First-principles data

With PBEsol, we obtain for CdHgRu4P2 (C2/m) (2 + 2 superlattice) an average volume per atom of 15.1 Å3/atom.
Calculations on IrHf (P4/mmm) with PBEsol yield an average volume per atom of 16.9 Å3/atom.
Calculations on YLaN2 (P4/mmm) (3 + 3 superlattice) with PBEsol yield an average volume per atom of 16.3 Å3/atom.
With PET-OMat-S (machine-learned potential), we obtain for HgAuCsSe2 (Cmme) an average volume per atom of 34.2 Å3/atom.
Calculations on NbWFe2Co8 (P-4m2) (2 + 2 superlattice) with PET-OMat-S (machine-learned potential) yield an average volume per atom of 11.9 Å3/atom.
With r2SCAN, we obtain for InAgSTe (R3m) an average volume per atom of 29.4 Å3/atom.
With PBEsol, we obtain for Al2Ag3Cu3 (Pmm2) (1 + 1 superlattice) an average volume per atom of 14.2 Å3/atom.
With r2SCAN, we obtain for ScZrLaSi (Amm2) (1 + 1 superlattice) an average volume per atom of 25.0 Å3/atom.